DFT results

Rb₂Te₂ [Pbam], gap: HSE06, wavelength: 589, thickness: 500 by r2SCAN with spin-orbit coupling, by independent particles and with the shift to HSE06's gap -> difference in optical absorption threshold between polarizations including spin-orbit interaction 1.53 eV, solar cell efficiency limit η_max at 500 nm absorber thickness including spin-orbit interaction 22.2 %, IPA optical dielectric constant including spin-orbit interaction 5.30